Computed values

amorphous InGaZnO4 (cooled at 3 K/ps), O atom (of a hydroxyl; neighbours Ga at 1.84 Å (which has 4 O), Zn at 2.00 Å (5 O); H at 1.001 Å; 1.0 Å from the defect) at interstitial H (charge -1; as a hydroxyl; nearest metals Ga at 2.2 Å, In at 2.5 Å, Zn at 2.6 Å, Ga at 2.7 Å and Ga at 2.8 Å) by DFT-r2SCAN (remark: such values missed their lab check; a learned potential made the glass; it may ionize in a larger cell; metals trap two of the electrons, and in HSE06 such forms are almost never as stable as charge +1; includes a lasting rearrangement of the glass) -> oxygen-17 quadrupolar coupling C_Q 5.97 MHz, asymmetry parameter η of the electric field gradient tensor 0.51